Computed values

r2SCAN with spin–orbit coupling gives C$_{15}$H$_{13}$N$_{3}$O$_{2}$ (P$\bar{1}$) a r2SCAN gap with the coupling of 3.23 eV.
r2SCAN with spin–orbit coupling gives CsKGa2Br8 (R-3) a r2SCAN gap with the coupling of 4.10 eV.
r2SCAN with spin–orbit coupling predicts that Cs$_{2}$F$_{6}$NaTl (Fm$\bar{3}$m) has a r2SCAN gap with the coupling of 4.37 eV.
r2SCAN with spin–orbit coupling predicts that C$_{16}$H$_{20}$F$_{12}$O$_{4}$ (P$\bar{1}$) has a r2SCAN gap with the coupling of 6.95 eV.
As measured, CuNbO3 (C2/m) has a band gap of 2.0 eV (approximate value). r2SCAN with spin–orbit coupling gives CuNbO$_{3}$ (P2$_{1}$/c) a r2SCAN gap with the coupling of 0.81 eV.
r2SCAN with spin–orbit coupling predicts that HLiNNa (Pnma) has a r2SCAN gap with the coupling of 1.57 eV.
r2SCAN with spin–orbit coupling gives CsNbS$_{4}$Tl$_{2}$ (I$\bar{4}$2m) a r2SCAN gap with the coupling of 2.54 eV.
Experiment gives Bi2MoO6 (Pca21) a band gap of 2.7 eV (approximate value). r2SCAN with spin–orbit coupling gives orthorhombic Bi$_{2}$MoO$_{6}$ a r2SCAN gap with the coupling of 2.39 eV.